First-principles data

PBEsol gives Ir_{Ru} in Ru (remark: this method missed its lab check) a lowest principal elastic dipole moment (positive sign: defect expands the lattice) of 1.3 eV, an intermediate eigenvalue of the elastic dipole tensor (positive for lattice expansion) of 1.3 eV and a maximum eigenvalue of the elastic dipole tensor Pij (positive = expansive) of 1.7 eV.
r2SCAN-D4/SMD//B3LYP-D4 gives the aqueous Ge(OH)F₂-OGe(OH)₃ + HF + H₃O⁺ reaction (Ge–O cleavage, GeO₂ cluster model) (explicit solvation by 3 extra waters, 1 molar etchant in preassociated form, associative channel) (remark: this method missed its lab check; in ωB97M-V/SMD it lies below a neighboring minimum, so is no barrier from that side) a Gibbs free energy of the first transition state (Ge-F bond formation and H transfer) relative to the separated reactants at 25 °C of 19.2 kJ/mol and a Gibbs free energy of TS3 (H transfer) relative to the separated reactants at 25 °C of -29.3 kJ/mol.
LC-ωPBE-D3(BJ)/SMD//B3LYP-D4 gives the aqueous cleavage of the Si-C bond of Si(OH)3-CH2SiH3 (a cluster model of SiC or SiCO) by water (3 further explicit waters, in pure water, associative path) (remark: this method missed its lab check) a ΔG‡(25 °C, largest rise from reactants or any earlier minimum) of 193.3 kJ/mol and a decadic logarithm of the Eyring–Polanyi rate per bond in s⁻¹ at 25 °C in neat water of -21.1.
PBEsol (partly with r2SCAN force constants) + T-matrix and Boltzmann transport predicts that Cᵢ in AlN (+2 charge state, excluding phonon scattering by free carriers, isotropic average) (remark: the same calculation in r2SCAN missed its lab check on dopants that give free carriers; the defect's scattering is probably a little low; from a small supercell, whose images affect the defect strongly) has a lattice thermal conductivity at 300 K for a defect concentration of 1 × 10¹⁷ cm⁻³ of 311 W m⁻¹ K⁻¹, a lattice thermal conductivity κL (300 K, 1e18 defects/cm³) of 301 W m⁻¹ K⁻¹, a 300 K lattice thermal conductivity at a defect density of 1E19 cm-3 of 239 W m⁻¹ K⁻¹, a lattice thermal conductivity (LTC) with 1 × 10^20 defects/cm^3 at T = 300 K of 115 W m⁻¹ K⁻¹ and a lattice thermal conductivity κL (300 K, 1e21 defects/cm³) of 37.7 W m⁻¹ K⁻¹.
r2SCAN+rVV10 gives tetragonal (P42/nmc) ZrO2 with Ge on 6.25% of the cation sites (clamped to the polar phase's (111) plane at 0% biaxial strain, in its own lowest orientation, one quasi-random Zr30Ge2O64 cell) (remark: not checked against measurements) an average ion-clamped dielectric constant ε∞ of 5.03.
r2SCAN+rVV10 gives HCOOH adsorbate on the clean (110) face of rutile-structured SnO₂ (coverage 0.78 per nm², reacted: split into CHO2 (on Sn) and H (on O), 1 O-H bond opened) (remark: depends on the slab's thickness; other products may be lower) a reaction energy for chemisorption from the gas, with reaction at the surface (negative = exothermic) of -3.09 eV.
HISS + transition-state theory with r2SCAN prefactors gives the H₂ interstitial in melt-quenched amorphous InGaZnO₄ (quench rate: 270 K/ps) (mean across sites adjacent to voids) (remark: a learned potential made the glass; not checked against measurements) a common logarithm of the H₂ jump rate over the lowest barrier, per second, 100 °C, charge state 0 of 2.7, a common logarithm of the H₂ jump rate over the lowest barrier, per second, 250 °C, charge state 0 of 5.4 and a common logarithm of the H₂ jump rate over the lowest barrier, per second, 400 °C, charge state 0 of 7.0.
PBEsol + transition-state theory with r2SCAN vibrations gives Pd2Si (space group P-62m) (0.2 at.% excess Pd) (remark: the same calculation in r2SCAN missed its lab check on diffusion in compounds; may not be converged with the cell's size; the crystal distorts easily, so it may depend on the cell; a lower path may exist) a diffusion activation energy Q in the c direction at 300 °C for net transport of entire formula units (not tracer diffusion) of 0.65 eV.